Calculated properties

r2SCAN, for the best-conducting or the mean polarisation gives NbPt in P4/mmm, tetragonal a lowest plasmon energy ħω_p (highest-conductivity or averaged polarization) of 13.53 eV.

r2SCAN, for the best-conducting or the mean polarisation gives NaB2P2 in Pmm2 a lowest plasmon energy ħω_p (highest-conductivity or averaged polarization) of 2.21 eV.

r2SCAN+rVV10, for the best-conducting or the mean polarisation predicts that Na8PdBi7Sb2 in Pm, monoclinic (wavelength: 633, thickness: 10) has a lowest plasmon energy ħω_p (highest-conductivity or averaged polarization) of 3.63 eV.

r2SCAN+rVV10, for the best-conducting or the mean polarisation gives PbNb2CCl2 in P-3m1, trigonal a lowest plasmon energy ħω_p (highest-conductivity or averaged polarization) of 6.19 eV.

r2SCAN, for the best-conducting or the mean polarisation gives LiSnSb in F-43m a lowest plasmon energy ħω_p (highest-conductivity or averaged polarization) of 4.69 eV.

r2SCAN, for the best-conducting or the mean polarisation predicts that Li15Cu8Sn6 in P-3, trigonal (remark: above a zero of ε1 at 2.67 eV that is too damped to count) has a lowest plasmon energy ħω_p (highest-conductivity or averaged polarization) of 12.30 eV.

r2SCAN, for the best-conducting or the mean polarisation gives BaAu2Ga2 in I4/mmm, tetragonal (remark: above a zero of ε1 at 4.70 eV that is too damped to count) a lowest plasmon energy ħω_p (highest-conductivity or averaged polarization) of 11.29 eV.

PBEsol, for the best-conducting or the mean polarisation predicts that RhPdSi in F-43m, cubic (wavelength: 633, thickness: 10) has a lowest plasmon energy ħω_p (highest-conductivity or averaged polarization) of 13.22 eV.

r2SCAN, for the best-conducting or the mean polarisation gives RbBiO3 in Pm-3m, cubic a lowest plasmon energy ħω_p (highest-conductivity or averaged polarization) of 23.51 eV.

r2SCAN, for the best-conducting or the mean polarisation gives Mg2AuGa3 in R-3m, rhombohedral a lowest plasmon energy ħω_p (highest-conductivity or averaged polarization) of 14.29 eV.

r2SCAN, for the best-conducting or the mean polarisation gives Zr8P7 in Fm-3m (remark: above a zero of ε1 at 2.43 eV that is too damped to count) a lowest plasmon energy ħω_p (highest-conductivity or averaged polarization) of 18.75 eV.

r2SCAN, for the best-conducting or the mean polarisation gives NiAs-type CuSn in P63/mmc, hexagonal a lowest plasmon energy ħω_p (highest-conductivity or averaged polarization) of 14.45 eV.

r2SCAN+rVV10, for the best-conducting or the mean polarisation gives Ta2Si2CN4 in P-3m1, trigonal a lowest plasmon energy ħω_p (highest-conductivity or averaged polarization) of 1.95 eV.

r2SCAN, for the best-conducting or the mean polarisation gives LiPt4In4 in R-3m a lowest plasmon energy ħω_p (highest-conductivity or averaged polarization) of 11.98 eV.

r2SCAN, for the best-conducting or the mean polarisation predicts that Li4MgGa in P6/mmm, hexagonal has a lowest plasmon energy ħω_p (highest-conductivity or averaged polarization) of 3.00 eV.

r2SCAN+rVV10, for the best-conducting or the mean polarisation gives IrTe2 in P-3m1 (remark: above a zero of ε1 at 1.93 eV that is too damped to count) a lowest plasmon energy ħω_p (highest-conductivity or averaged polarization) of 8.69 eV.

r2SCAN, for the best-conducting or the mean polarisation gives Mo2In7C in P-3m1, trigonal a lowest plasmon energy ħω_p (highest-conductivity or averaged polarization) of 12.57 eV.

r2SCAN+rVV10, for the best-conducting or the mean polarisation predicts that CuIn2Se4 in I-4 has a lowest plasmon energy ħω_p (highest-conductivity or averaged polarization) of 1.24 eV.

PBEsol, for the best-conducting or the mean polarisation gives half-Heusler MgNiSb (wavelength: 633, thickness: 200) a lowest plasmon energy ħω_p (highest-conductivity or averaged polarization) of 15.18 eV.

r2SCAN, for the best-conducting or the mean polarisation predicts that ThBeAlC2 in P3m1, trigonal (wavelength: 633, thickness: 10) has a lowest plasmon energy ħω_p (highest-conductivity or averaged polarization) of 16.56 eV and an interband onset energy (interband ε₂ = 1, best-conducting or average polarisation) of 0.78 eV.

r2SCAN, for the best-conducting or the mean polarisation gives ScCuSi in P-62m, hexagonal (remark: above a zero of ε1 at 0.53 eV that is too damped to count) a lowest plasmon energy ħω_p (highest-conductivity or averaged polarization) of 16.79 eV.

r2SCAN, for the best-conducting or the mean polarisation gives Sc3Ti2N5 in C2/m, monoclinic a lowest plasmon energy ħω_p (highest-conductivity or averaged polarization) of 1.86 eV.

r2SCAN, for the best-conducting or the mean polarisation predicts that RhAs in P63/mmc, hexagonal has a lowest plasmon energy ħω_p (highest-conductivity or averaged polarization) of 20.76 eV.

PBEsol, for the best-conducting or the mean polarisation predicts that SrCa2Cd in Cmcm, orthorhombic (wavelength: 532, thickness: 10) (remark: above a zero of ε1 at 3.94 eV that is too damped to count) has a lowest plasmon energy ħω_p (highest-conductivity or averaged polarization) of 8.22 eV.

r2SCAN, for the best-conducting or the mean polarisation predicts that Y3Ni in Cmcm, orthorhombic (remark: above a zero of ε1 at 0.72 eV that is too damped to count) has a lowest plasmon energy ħω_p (highest-conductivity or averaged polarization) of 12.26 eV.

r2SCAN+rVV10, for the best-conducting or the mean polarisation predicts that BiNbSe2 in P-6m2, hexagonal has a lowest plasmon energy ħω_p (highest-conductivity or averaged polarization) of 1.68 eV.

r2SCAN, for the best-conducting or the mean polarisation predicts that MgAg5Zn4 in C2221, orthorhombic has a lowest plasmon energy ħω_p (highest-conductivity or averaged polarization) of 8.37 eV.

r2SCAN, for the best-conducting or the mean polarisation gives CaAuCd in Pnma, orthorhombic (remark: above a zero of ε1 at 4.42 eV that is too damped to count) a lowest plasmon energy ħω_p (highest-conductivity or averaged polarization) of 8.11 eV.

r2SCAN, for the best-conducting or the mean polarisation gives Li2CuGe in Fm-3m, cubic (remark: above a zero of ε1 at 2.26 eV that is too damped to count) a lowest plasmon energy ħω_p (highest-conductivity or averaged polarization) of 13.91 eV.

r2SCAN, for the best-conducting or the mean polarisation gives Pt2ZnIn2Sn in P-4m2, tetragonal (wavelength: 633, thickness: 10) a lowest plasmon energy ħω_p (highest-conductivity or averaged polarization) of 13.65 eV.

r2SCAN, for the best-conducting or the mean polarisation gives LiMg2Ru in Fm-3m, cubic (remark: above a zero of ε1 at 2.54 eV that is too damped to count) a lowest plasmon energy ħω_p (highest-conductivity or averaged polarization) of 5.56 eV.